1. wurtzite InSb (P63mc), (10-10) surface, 12.0 Å film: MACE-MPA-0 (machine-learned potential) specific surface energy 0.37 J m⁻²
2. GdYN2 (P4/mmm, tetragonal): MACE-MPA-0 (machine-learned potential) lowest optical-branch frequency at the BZ center (negative for an imaginary mode) 129.2 cm-1
3. half-Heusler LuAuSn, (110) facet, slab thickness = 7.1 Å: vdW-DF-C09 density of states N(E) averaged over approximately EF ± 0.2 eV 0.974 states/eV per atom
4. Cs2SnI6 (Fm-3m, cubic), (111) facet, slab thickness = 13.3 Å: PBEsol+D3(BJ) electron affinity (EA) 5.38 eV